## NaAuI3 (C2/m), (010) surface, 8.1 Å film
DFT (r2SCAN) results
VBM depth below vacuum: 6.55 eV

## ZrSn3S8 (P3m1), Al substituting for Sn (site 1 of 3), 1 in 9
HSE06+D3(BJ) results
calculated largest energy gap near the Fermi level: 1.330 eV
calculated highest occupied to lowest unoccupied eigenvalue gap: 0.000 eV